Calculated properties

* NbW3S3Se5 [P3m1], at 3 GPa: GFN1-xTB (tight binding) mean atomic volume 17.0 A^3/atom
* Cd3Hg3S2Te4 [Pm]: DFT (r2SCAN) mean atomic volume 32.1 A^3/atom
* C8H10ClN3O [P-1]: rVV10 (remark: without LO-TO splitting) highest Γ-point phonon frequency 3437 cm-1
* NiCO5 [P1], moments alternating up-down-up-down: LDA+U magnetization M 0.00 μB per atom
* Kr (krypton) [P6_3/mmc]: MACE-MPA-0+D3(BJ) (machine-learned potential) bulk modulus B_0 3 GPa [measured: Kr (fcc, Fm-3m): bulk modulus = 3.5 GPa (low temperature)]
* TiCr2AlC2 [P63/mmc], at 20 GPa: PBEsol+DMFT maximum dynamically screened moment of a d shell in the paramagnetic state 0.367 μ_B, max. instantaneous d moment 1.902 μ_B, QP mass enhancement 1.353
* Sc2AsTe [P63/mmc]: hybrid DFT (HSE06) formation energy from the elements -1.55 eV per atom
* TiPtSi [Pnma]: PET-OMat-S (machine-learned potential) mean atomic volume 15.0 A^3/atom
* Li2RaGeSe4 [I-42m], uniaxial [100] strain of -2.4%: DFT (PBEsol) electron effective mass 0.39 m0
* NiZn2Al [P63/mmc]: DFT (r2SCAN) ρ 6.609 g/cm³, avg. NN distance r_NN 2.414 angstrom, a 4.059 angstrom, c 7.623 angstrom, average distance from the Ni site to its 11 nearest neighbors 2.560 angstrom
* C4H4I2HgN2 [C2/c]: r²SCAN+D3(BJ) mean atomic volume 16.8 A^3/atom
* BaSrPt2Ga3 [Cm]: DFT (r2SCAN) formation energy from the elements -0.79 eV per atom